Simulation summary

When the reaction Ru(cyclo[C(CHCH3)CHCHCHCHCH])(chd)* → Ru(chd)* + cyclo[C(CHCH3)CHCHCHCHCH]* on Ru(0001) (chd: 1,3-cyclohexadiene) is calculated with optB88-vdW//rev-vdW-DF2 (remark: this method puts whole depositions too far uphill), the surface reaction energy ΔE, each adsorbate in its own cell is -0.49 eV.
We ran RPBE//rev-vdW-DF2 on CH2C(OH)CHCO(ads) → CH2C(O)CHCO(ads) + H(ads) on the Rh(111) surface (remark: not checked against measurements) and found that its surface reaction energy ΔE, each adsorbate in its own cell is -0.15 eV.
We ran r2SCAN+rVV10//rev-vdW-DF2 on the reaction W(CH3)* + H* → W* + CH4* on W(110) (remark: this method puts whole depositions too far uphill) and found that its surface reaction energy ΔE, each adsorbate in its own cell is 0.73 eV.
When the reaction Ti(CH3CH(CH3)O)3N* + H* → Ti(CH3CH(CH3)O)2N* + CH3CH(CH3)OH* on N/Ti-terminated TiN(100) is calculated with optB88-vdW//rev-vdW-DF2 (remark: this method puts whole depositions too far uphill), the surface reaction energy ΔE, each adsorbate in its own cell is 1.09 eV.
We ran optB88-vdW//rev-vdW-DF2 on CH3CHOH(ads) → CH3CHO(ads) + H(ads) on the Mo(110) surface (remark: not checked against measurements) and found that its surface reaction energy ΔE, each adsorbate in its own cell is -1.25 eV.
When the reaction Mo(cht)(CO)3 → Mo(cht)(CO)2* + CO (Mo(cht)(CO)3 = tricarbonyl(cycloheptatriene)molybdenum) at a full inhibitor layer of acetic acid (bound by AcOH + OH* → C2H3O2* + H2O; 3.4 per nm²), less one molecule per cell, on amorphous SiO2 with 4.1 OH per nm² (1.45 nm² cell) is calculated with r2SCAN+rVV10 (remark: not checked against measurements; one patch of a glass that a learned potential made; the slab has a lower form), the energy of the separated products relative to the separated reactants is 1.13 eV.
We ran r2SCAN+rVV10//rev-vdW-DF2 on the reaction Cu(CH3)* + H* → Cu* + CH4* on Al-terminated θ-CuAl2(001) (remark: this method puts whole depositions too far uphill; the surface itself rearranges) and found that its surface reaction energy ΔE, each adsorbate in its own cell is -0.50 eV.
When the reaction H* + H* → H2(g) (recombinative desorption) at two neighbouring top atoms (Sc-H and Ga-H) on GaN(0001) surface with hydrogen adatoms (H on three top atoms in four, 1.05 nm² cell) is calculated with HSE06-D3(BJ)//r2SCAN+rVV10 (remark: not checked against measurements), the ΔE to the non-interacting products (reaction energy) is 1.23 eV, the pre-desorption reaction energy (to adsorbed products) is 0.93 eV and the ΔE_des of the gaseous product is 0.30 eV.
We ran r2SCAN+rVV10//rev-vdW-DF2 on the reaction SiF2I* → SiF2* + I* on Ru/Si-terminated CsCl-type RuSi(110) (remark: not checked against measurements) and found that its surface reaction energy ΔE, each adsorbate in its own cell is -0.09 eV.
We ran HSE06-D3(BJ)//r2SCAN+rVV10 on the reaction OH* + FC6H4NH2 → C6H5FN* + H2O on amorphous Al2O3 with 7.2 OH per nm² (1.11 nm² cell) (remark: not checked against measurements; one patch of a glass that a learned potential made; the slab has a lower form) and found that its reaction energy with the products still adsorbed, referenced to the separated reactants is -0.45 eV, its energy of the separated products relative to the separated reactants is 0.06 eV, its reaction energy from the separated reactants to the separated products, with the surface annealed is -0.20 eV and its gaseous product desorption energy is 0.50 eV.
We ran rev-vdW-DF2 on the reaction Ti(C2H5)F3* + H* → TiF3* + C2H6* on Al-terminated Al3Ti(110) (remark: this method puts whole depositions too far uphill) and found that its surface reaction energy ΔE, each adsorbate in its own cell is 0.07 eV.
When cleavage of bromine from surface-bound SiBr2Cl2, with SiBrCl2 and Br both staying adsorbed, on NbSi2(10-12) terminated by silicon is calculated with r2SCAN+rVV10//rev-vdW-DF2 (remark: not checked against measurements), the surface reaction energy ΔE, each adsorbate in its own cell is -1.39 eV.